First-principles data

Crystal  Symmetry  Method  Result
Ca3Ag3Au  R-3, #148  DFT-r2SCAN  Bader volume averaged over Ca sites 14.7 Å³; Bader volume averaged over Ag sites 31.2 Å³; Bader volume averaged over Au sites 32.3 Å³
ordered Bi2Se2.5S0.5  C2/m, #12  r²SCAN+rVV10  Bader volume averaged over Bi sites 23.8 Å³; Bader volume averaged over Se sites 35.0 Å³; Bader volume averaged over S sites 26.6 Å³
SrNiAl4  Pmma, #51  DFT-r2SCAN  Bader volume averaged over Sr sites 19.7 Å³; Bader volume averaged over Ni sites 31.0 Å³; Bader volume averaged over Al sites 15.9 Å³
RbLiCrO4  P63  DFT-r2SCAN  Bader volume averaged over Rb sites 26.0 Å³; Bader volume averaged over Li sites 3.1 Å³; Bader volume averaged over Cr sites 7.2 Å³; Bader volume averaged over O sites 18.3 Å³
Cs2NaCrCl6  Fm-3m, #225  r²SCAN+U+rVV10  Bader volume averaged over Cs sites 35.1 Å³; Bader volume averaged over Na sites 8.9 Å³; Bader volume averaged over Cr sites 9.1 Å³; Bader volume averaged over Cl sites 29.7 Å³
CsRbRe2O8  R-3m, #166  DFT-r2SCAN  Bader volume averaged over Cs sites 37.3 Å³; Bader volume averaged over Rb sites 25.0 Å³; Bader volume averaged over Re sites 12.1 Å³; Bader volume averaged over O sites 19.4 Å³
BaMn2V2O8  I4_1/acd, #142  r²SCAN+U  Bader volume averaged over Ba sites 23.5 Å³; Bader volume averaged over Mn sites 9.4 Å³; Bader volume averaged over V sites 7.5 Å³; Bader volume averaged over O sites 14.3 Å³
Cs2CaPaSe4  P2/m, #10  r²SCAN+rVV10  Bader volume averaged over Cs sites 37.9 Å³; Bader volume averaged over Ca sites 14.2 Å³; Bader volume averaged over Pa sites 21.9 Å³; Bader volume averaged over Se sites 38.8 Å³
CoSc7Cl12  R-3, #148  DFT-r2SCAN  Bader volume averaged over Co sites 26.4 Å³; Bader volume averaged over Sc sites 11.1 Å³; Bader volume averaged over Cl sites 30.0 Å³
La2IrAgAu  P4/nmm, #129  DFT-r2SCAN  Bader volume averaged over La sites 22.5 Å³; Bader volume averaged over Ir sites 32.6 Å³; Bader volume averaged over Ag sites 20.1 Å³; Bader volume averaged over Au sites 28.4 Å³
Ti2Nb6Mo  P-1, #2  DFT-r2SCAN  Bader volume averaged over Ti sites 12.9 Å³; Bader volume averaged over Nb sites 18.8 Å³; Bader volume averaged over Mo sites 18.9 Å³
Mg3Hg  R32  DFT-r2SCAN  Bader volume averaged over Mg sites 9.7 Å³; Bader volume averaged over Hg sites 57.3 Å³
MnRh3Zn3  R-3m  DFT-r2SCAN  Bader volume averaged over Mn sites 12.1 Å³; Bader volume averaged over Rh sites 18.0 Å³; Bader volume averaged over Zn sites 12.7 Å³
tetragonal TaNi3  -  DFT-r2SCAN  Bader volume averaged over Ta sites 12.6 Å³; Bader volume averaged over Ni sites 11.8 Å³
GaV2O6  P4_2nm, #102  r²SCAN+U  Bader volume averaged over Ga sites 6.8 Å³; Bader volume averaged over V sites 6.5 Å³; Bader volume averaged over O sites 11.4 Å³
Li5Sn2  R-3m, #166  DFT-r2SCAN  Bader volume averaged over Li sites 4.0 Å³; Bader volume averaged over Sn sites 53.1 Å³